We ran RPBE on r2SCAN+rVV10 geometries on a shorted capacitor of polar (Pca21) HfO2 (111) between Ru(0001) electrodes (6 cation planes thick, hcp Ru strained to fit the film, abrupt single-domain model, polarization counted from cubic fluorite, with 1/2 H added for each outermost cation at its top interface, polarized toward the top interface) (remark: not checked against measurements) and found that its top-contact Schottky barrier for electrons minus that of the stoichiometric contact is -0.08 eV. When NO/Si(111):Cl, with each top-layer Si bonded to a single Cl (coverage 0.87 per nm², reacted: its N on 2 Si, its O on 1 Si, inserted into a surface bond, and in the surface 1 Si-Si bond opened) is calculated with HSE06-D3//r2SCAN+rVV10 (remark: not checked against measurements; other products may be lower), the reactive adsorption energy relative to the gas-phase molecule (negative = exothermic) is 0.08 eV. When an O atom (bonded to 4 Zn; 3.33 Å from the defect) (the higher in coupling of 2 such) at an O vacancy (charge 0; the missing O was bonded to 1 In and 3 Zn; nearest metals Zn at 1.7 Å, Zn at 1.7 Å, Zn at 1.7 Å, In at 2.5 Å and In at 3.4 Å) in amorphous In-Zn oxide (In:Zn = 1:5) is calculated with DFT-r2SCAN (remark: such values missed their lab check; a learned potential made the glass; the sign means little, as η is near 1), the NQCC C_Q for ¹⁷O is 1.71 MHz and the electric-field-gradient (EFG) asymmetry η is 0.98. When intralayer Re interstitial in free-standing monolayer 2H-MoS2 is calculated with r2SCAN+rVV10, the equilibrium charge state at midgap is 0.00 e. We ran r2SCAN+rVV10 on one Cs atom on free-standing monolayer 1T-HfSe2 with one Se vacancy in the upper face (at the transition state for passing through) (remark: the spin state depends on the k-mesh) and found that its Cs magnetic moment (Hirshfeld) is 0.00 μ_B and its net spin magnetization is 1 μ_B. We ran HISS on regular Al-O bonding site near the all-amorphous interface of Al2O3 on Si3N4 (1.1 Å into the amorphous Al2O3 from interface 1, total charge 0, reaction: Al-O + H2 → Al-H + H-O) (remark: one path at one site in one model; not checked against measurements) and found that its ΔE‡ (forward) is 1.53 eV, its back-reaction barrier, E_b,rev is 0.57 eV and its reaction energy is 0.96 eV. We ran DFT-HSE06 on Si_2O≡Si dangling bond near the Si(001)/HfSiO4 interface (0.6 Å into the Si from interface 2, the lower (001) face of Si against HfSiO4, total charge 0, reaction: Si-H + HF → Si-F + H2) (remark: one path at one site in one model; an end point may not be fully relaxed; not checked against measurements) and found that its FS energy vs. lone neutral passivated center and HF(g) is -0.80 eV and its reaction energy for infinitely separated reactants and products is -1.05 eV. We ran RPBE on r2SCAN geometries on Ta-site Ag in Ta4N3 [No. 139] (NaCl-type lattice with ordered vacancies, most favourable of the nonequivalent sites) (remark: not checked against measurements) and found that its solution energy of Ag relative to bulk Ag and bulk Ta is 2.67 eV.